We ran revPBE+D3(BJ) on hcp Ag (-2% biaxial strain parallel to (0001)) and found that its lowest zone-center optical phonon frequency (negative if imaginary) is 71.96 cm⁻¹.